Computed values

When Cs2Mg3SnP4 [#8] (temperature: 300) is calculated with HSE06, the lattice thermal conductivity in its best direction at 300 K by the Boltzmann equation in HSE06 is 3.20 W/(m K), the mean lattice thermal conductivity with one isotope of each element at 300 K by the Boltzmann equation in HSE06 is 2.16 W/(m K), the share of the heat-carrying phonons' scattering that is by four-phonon collisions at 300 K by the Boltzmann equation in HSE06 is 10.5 %, the free path beyond which half of the heat is carried at 300 K by the Boltzmann equation in HSE06 is 28.3 nm, the lattice thermal conductivity along a at 300 K by the Boltzmann equation in HSE06 is 1.36 W/(m K) and the lattice thermal conductivity along b at 300 K by the Boltzmann equation in HSE06 is 3.20 W/(m K).

When a (041) slab of Fe5Co [#65] is calculated with r2SCAN, the work function is 4.06 eV.